Calculated properties

gas-phase oxygen transfer Cu(hfac) + N2O → CuO(hfac) + N2, hfac: hexafluoroacetylacetonate | r2SCAN-D4//ωB97X-D3(BJ) (remark: the same calculation in ωB97M-V missed its lab check on transition metals' reaction enthalpies) | 298 K reaction enthalpy -58.5 kJ mol⁻¹
heavily rhenium-doped ZnO (P63mc, 2.78% of the zinc replaced, 1.2×10²¹ dopant atoms/cm³), q = 0 dopants in a periodic supercell, undoped-host r2SCAN lattice parameters, 1 site symmetry, scalar-relativistic | LAK on r2SCAN geometries (remark: not checked against measurements; another form is close in energy, and other methods may prefer it) | host-core-aligned shift of the valence band maximum (VBM) with doping -0.057 eV | band-unfolding weight of the VBM state 79 % | percentage contribution of rhenium to the valence band maximum (VBM) 1.3 % | Ev(minority spin) − Ev(majority spin) 0.023 eV
2H-WSe2 (P63/mmc), Mo on W's site next to interstitial H, 2H polytype, at the measured lattice, charge 0, C2v symmetry, local vibrational mode: the 3rd highest of 3 | r2SCAN meta-GGA | fraction of the mode's kinetic energy localized on the defect's H atom 0.99 | angle of the mode eigenvector to the crystallographic c axis at the defect's hydrogen atom 1 deg
Ge(100)-(2×1) with one OH and one H coadsorbed on each dimer in a non-alternating arrangement along the row, C atom (in C4H10AlO; bonded to H, O and 2 C) of the adsorbed product of the step O-H* + AlMe2(OiPr) → O-AlMe(OiPr)* + CH4, surface coverage 0.78 nm⁻² | PBEsol ΔSCF on r2SCAN+rVV10 geometries (remark: not checked against measurements; the product may have lower forms) | C 1s core-level shift with respect to C bound to H, O and 2 C in gas-phase dimethylaluminum isopropoxide -1.31 eV
gaseous MoH(SiCl3)Cp2 | ωB97X-D3(BJ) | molecular dipole moment 6.89 D
*AlClI → *AlCl + *I on NiAl(100) (Al-terminated) | RPBE//rev-vdW-DF2 (remark: this method puts whole depositions too far uphill) | energy change of the surface reaction, each species adsorbed on its own -0.75 eV
CoYSi2 (Cmcm, No. 63), orientation-averaged, single crystal, diffuse surface scattering (p = 0) | r2SCAN with spin–orbit coupling + a Boltzmann size-effect model (remark: not checked against measurements; its bulk resistivity comes from a calculation that missed its lab check) | 295 K resistivity of a square nanowire, 5 nm × 5 nm cross-section 76.1 μΩ cm | 295 K resistivity of a square nanowire, 10 nm × 10 nm cross-section 56.0 μΩ cm | 295 K resistivity of a square nanowire, 20 nm × 20 nm cross-section 46.3 μΩ cm | 295 K resistivity of a square nanowire, 50 nm × 50 nm cross-section 40.8 μΩ cm
β-Si3N4 (P63/m), B on Si's site next to C on N's site, on the N site with 3 Si neighbours at a mean 1.74 Å, net spin 1 μB at charge -1 and 0 μB at charge -2, in a metastable form at charge -1 | HSE06 hybrid DFT (remark: the pair isn't bound at some charges; such values missed their lab check) | full width at half maximum of the emission band at 0 K for electron capture at charge -1 0.60 eV | emission linewidth at 0 K for hole capture by the -2 charge state 0.63 eV
reaction H2* + Cl* → HCl* + H* on Si-terminated PtSi(011) (axes b < a < c) precovered with 6.3 Cl per nm², 1.58 nm² of surface per periodic cell | harmonic transition-state theory on RPBE//rev-vdW-DF2 (remark: the layer rearranges into a higher form than its reference, and a lower one may exist) | 200 °C forward rate constant per site at unit coverages, log10(k/s⁻¹) -1.8 | 300 °C forward rate constant per site at unit coverages, log10(k/s⁻¹) 0.0 | 400 °C forward rate constant per site at unit coverages, log10(k/s⁻¹) 1.3
gaseous AlH3(C2H4), name: (ethylene)trihydridoaluminium | G0W0@ωB97X-D3(BJ)//ωB97X-D3(BJ) | binding energy of occupied level 1 counted down from the HOMO, degenerate levels counted once 10.8 eV
zinc-blende GaP (F-43m), Ru on Ga's site, in its lowest form at each charge | HSE06 hybrid DFT (remark: not checked against measurements) | change in defect formation energy at -1.5% volumetric strain under hydrostatic deformation, charge state +1, Fermi level at the VBM -30 meV | change in defect formation energy at +1.5% volumetric strain under hydrostatic deformation, charge state +1, Fermi level at the VBM 30 meV | formation energy shift for q = +1 at EF = EV under -2% in-plane biaxial strain on (001), energetically preferred orientation 30 meV | formation energy shift for q = +1 at EF = EV under +2% in-plane biaxial strain on (001), energetically preferred orientation 179 meV | strain-induced shift in formation energy for the lowest-energy defect orientation, uniaxial stress along [110], -1% strain, q = +1, EF = E_VBM 48 meV | strain-induced shift in formation energy for the lowest-energy defect orientation, uniaxial stress along [110], +1% strain, q = +1, EF = E_VBM 44 meV
amorphous In-Ga-Zn-O (In:Ga:Zn = 3:2:1), O atom (bonded to 3 In and 1 Zn; 3.64 Å from the defect) at an O vacancy (charge +2; the missing O was bonded to 1 In, 1 Ga and 1 Zn; nearest metals Ga at 2.1 Å, Zn at 2.1 Å, In at 2.2 Å, Ga at 3.1 Å and Ga at 3.3 Å) | r2SCAN meta-GGA (remark: such values missed their lab check; a learned potential made the glass) | C_Q(¹⁷O) 2.49 MHz | EFG asymmetry parameter η 0.72
non-crystalline Ga-Zn oxide of metal composition Ga:Zn = 5:1, O atom (bonded to 4 Ga; to 3 Ga without the defect; 3.36 Å from the defect) at interstitial H (charge -1; as a hydroxyl; nearest metals Zn at 2.2 Å, Ga at 2.6 Å, Ga at 2.7 Å, Ga at 2.8 Å and Ga at 2.9 Å) | r2SCAN meta-GGA (remark: not checked against measurements; a learned potential made the glass; metals trap two of the electrons; includes a lasting rearrangement of the glass; without the cell's charged background, about 0.2 eV higher per unit of positive charge; with the core hole its sign may differ) | initial-state O 1s core-level binding energy shift relative to the O average in the defect-free film 0.30 eV | initial-state ΔBE(O 1s) vs. the same atom without the defect 0.62 eV
free-standing rock-salt (Fm-3m) MgO(100) slab with 7 cation layers, unpassivated slab, 3×3 in-plane supercell, 1 Sr in place of Mg per 79 Å², dopants in the second cation plane | r2SCAN+rVV10 (remark: this method missed its lab check) | strontium segregation energy relative to the mid-slab position, negative values favorable -0.143 eV per Sr
V_O defect in the interface region of a-Al2O3 on a-SiO2, 0.9 Å into the amorphous SiO2 from interface 1, total charge 0, reaction: Si-Si + H2O → Si-OH + H-Si | HISS (remark: one path at one site in one model; an end point may not be fully relaxed; more than one step, with one saddle converged; not checked against measurements) | ETS relative to neutral site + H2O(g) 1.99 eV
Ga2O3 in the amorphous phase, O atom (bonded to 3 Ga; 2.57 Å from the defect) at interstitial H (charge +1; as a hydroxyl; nearest metals Ga at 2.5 Å, Ga at 2.5 Å, Ga at 2.6 Å, Ga at 2.8 Å and Ga at 2.8 Å) | HSE06 on r2SCAN geometries (remark: such values missed their lab check; a learned potential made the glass) | C_Q(¹⁷O) 6.16 MHz
monoclinic ZrO2 (P21/c), Ta on Zr's site next to Y on Zr's site, in its lowest form at each charge | r2SCAN meta-GGA (remark: not checked against measurements) | defect relaxation volume in charge state -1 at EF = E_VBM 4.3 Å^3 | relaxation volume of the defect with charge -1, electron chemical potential at the CBM 4.2 Å^3
clean Ta(110), reaction Mo(CO)6 → Mo(CO)5* + CO* (dissociative adsorption), cell cross-section 1.23 nm² parallel to the surface | r2SCAN+rVV10 (remark: the saddle covers only a later part of the step; the saddle may be that of another motion) | zero-point energy correction to the activation energy from the adsorbed state 0.02 eV | ZPE correction to the apparent activation barrier, measured from the separated reactants -0.08 eV
hydroxylated α-Al2O3(0001), with 15.3 bridging OH per nm², Al atom (in C4H10AlO4; bonded to 2 O, and to 3 O of the surface) of the adsorbed product of the step O-AlMe(OiPr)* + O3 → O-Al(OiPr)(OOOMe)* (earlier: AlMe2(OiPr) monomer binds at O-H and loses Me as CH4), coverage 0.73 per nm² | r2SCAN ΔSCF on r2SCAN+rVV10 geometries (remark: its lab check passed, but had no case like this; the product may have lower forms) | Al 2p3/2 chemical shift referenced to the substrate's own Al 2p3/2 line 0.33 eV | initial-state contribution to the substrate-referenced aluminum 2p3/2 binding-energy shift 0.06 eV | final-state contribution to the Al 2p3/2 core-level shift relative to the substrate peak 0.27 eV
isolated slab with 8 metal-atom layers built from bulk non-polar Pbcn HfO2 in the (011) orientation, hkl in the 4.9 × 5.7 × 5.2 Å cell setting, 2 H2O/38 Å² adsorbed on each face | r2SCAN+rVV10 (remark: not checked against measurements; sensitive to the arrangement of H) | average bond length of OH bonded to 2 cations on the surface with the higher vacuum level 2.11 angstrom | avg. Bader charge of 2-fold cation-coordinated OH on the slab face with higher E_vac -0.68 e
an O vacancy with added N near the interface of amorphous La2O3 on amorphous SiO2, 0.5 Å into the amorphous La2O3 from interface 1 | r2SCAN meta-GGA (remark: one site in one model; not checked against measurements) | energy change on passivation, atoms exchanged with N2 molecules, Fermi level at midgap of amorphous La2O3 (negative if exothermic) -1.12 eV | energy of reaction for passivation from NH3 with 3/2 H2 given off, Fermi energy at midgap of amorphous La2O3 (negative = exothermic) -0.13 eV
a single W adatom on Rh(111) under 3% of biaxial compression | transition-state theory on PBEsol (remark: not checked against measurements) | per-path rate constant for hopping in the lowest-barrier direction at 25 °C 1.7e+06 s⁻¹ | per-path rate constant for hopping in the lowest-barrier direction at 100 °C 3.1e+07 s⁻¹ | per-path rate constant for hopping in the lowest-barrier direction at 250 °C 8.3e+08 s⁻¹ | per-path rate constant for hopping in the lowest-barrier direction at 400 °C 5.2e+09 s⁻¹
Ti3SiC2 (P63/mmc, No. 194), Au_C | optB86b-vdW on r2SCAN geometries (remark: not checked against measurements) | solution energy of Au relative to bulk Au and diamond 5.67 eV
initially bare ZrN(100) after substitution of 1.2 N/nm² by O, reaction N(surface) + 1/2 O2(g) → O(surface) + 1/2 N2(g), simulation cell with a 0.84 nm² cross-section parallel to the surface | r2SCAN+rVV10 (remark: not checked against measurements) | mean energy of reaction for building up this coverage from zero -1.87 eV